First-principles data

Formula  System  Method  Maximum H–Si–H valence angle [deg]
gaseous SiH3(vinyl)⁺  doublet, cation of: vinylsilane  ωB97X-D3(BJ)  116